Computed values

The (11-20) surface of TaMoCN in P3m1 (4.4 Å film) was studied in DFT (PBE), where its mean nearest-neighbor separation equals 2.102 Å, its film thickness (nucleus to nucleus) equals 2.832 Å and its shortest interatomic contact equals 2.079 Å. Within HSEsol, the (11-20) facet of MgZnNF in P-6m2, No. 187 (5.3 Å thin film) is found to have an electron affinity of 2.89 eV. Within DFT (PBE), the (001) facet of C54-TiSi2 (4.3 Å thin film) is found to have a mean nearest-neighbor separation of 2.477 Å, a film thickness (nucleus to nucleus) of 2.222 Å and a shortest interatomic contact of 2.444 Å. The (111) surface of fluorite-type CoSi2 in Fm-3m (9.2 Å film) was studied in DFT-LDA (remark: doubtful: it includes the strain energy of another functional's geometry), where its γ_surf equals 1.86 J/m^2. The (010) facet of orthorhombic Cd2SnO4 (10.0 Å thin film) was studied in PBE+D3(BJ) (remark: doubtful: it includes the strain energy of another functional's geometry), where its γ_surf equals 1.16 J/m^2. A neutral vacancy on the C sublattice in CrMo3C2N2 in P-6m2, No. 187 (32-atom supercell, referenced to the pure elements) was studied in DFT (PBEsol), where its formation enthalpy equals 1.67 eV. Within DFT (PBEsol), Bi substituting for Cd in thiogallate-type CdAl2Se4 (1-in-5 replacement) is found to have a total magnetization of the cell of 0.999 μB and a maximum spin magnetic moment on a single atom of 0.267 μB. Within rev-vdW-DF2+U, TiIrO4 in Cmmm, No. 65 is found to have an electronic density of states near the Fermi level (within about 0.2 eV) of 0.382 states/eV per atom. The (110) facet of cubic diamond (C) (H-capped slab of thickness 5.0 Å) was studied in DFT (r2SCAN), where its z_max − z_min of the non-H nuclei in the slab equals 3.730 Å and its shortest distance between non-H atoms equals 1.522 Å. Within DFT-LDA, the (001) facet of ZrTi2N3 in Immm, No. 71 (18.4 Å thin film) is found to have an electronic density of states near the Fermi level (within about 0.2 eV) of 0.431 states/eV per atom. SrLi3 in Fm-3m was studied in DFT (PBEsol), where its polycrystalline longitudinal elastic wave velocity v_l equals 3.152 km/s, its polycrystalline shear wave velocity equals 0.982 km/s and its Debye temperature Θ_D from the average sound velocity equals 107.7 K. Within DFT (PBEsol), B2 NiAl is found to have an electronic density of states near the Fermi level (within about 0.2 eV) of 0.413 states/eV per atom and an avg. Fermi velocity v_F of 7.360 10⁵ m/s.